Computed values

crystal  space group  system  functional  remark  result
V2O5  No. 139  at 8 GPa  DFT (PBE)  -  density of states within about 0.2 eV of the Fermi level 0.285 states/eV per atom
HfWVC2  R3m  -  DFT (PBEsol)  -  density of states within about 0.2 eV of the Fermi level 0.320 states/eV per atom; Drude plasma energy (mean over directions) 4.188 eV; Drude plasma energy (in the basal plane) 4.176 eV; Drude plasma energy (along c) 4.210 eV; resistivity times mean free path, ρλ (mean over directions) 15.39 10⁻¹⁶ Ω m²; resistivity times mean free path, ρλ (in the basal plane) 15.37 10⁻¹⁶ Ω m²
In3BiSe2Te4  No. 44  -  r2SCAN meta-GGA  doubtful  density of states within about 0.2 eV of the Fermi level 0.446 states/eV per atom
Pt3FeHf2  No. 166  -  DFT (PBEsol)  -  density of states within about 0.2 eV of the Fermi level 0.892 states/eV per atom; spin polarisation near the Fermi level -61.69 %; largest spin moment on one atom 2.208 μB
InTe-II  -  at 4 GPa  PBE+D3(BJ)  -  density of states within about 0.2 eV of the Fermi level 0.418 states/eV per atom
Ag3Au  No. 65  +2.4% shear strain between [010] and [100]  DFT (PBE)  -  density of states within about 0.2 eV of the Fermi level 0.292 states/eV per atom; energy relative to the unstrained cell 1.021 meV/atom; shear stress 0.884 GPa
Nb2ScKO6  No. 123  -  DFT (PBEsol)  -  density of states within about 0.2 eV of the Fermi level 0.501 states/eV per atom
MoVZrSi6  No. 3  +1.6% biaxial strain in the (001) plane  RPBE  -  density of states within about 0.2 eV of the Fermi level 0.380 states/eV per atom